{"compound": "w-aluminum nitride", "system": "Hf-H pair (Hf_Al–H_i), charge 0, atom: N with 3 Al at 1.86 to 1.92 Å and 1 Hf at 2.04 Å, 2.0 Å from the defect", "method": "DFT-r2SCAN", "ground-state Bader charge of N [e]": -2.18, "Δq_Bader(N) relative to the pristine bulk [e]": 0.22}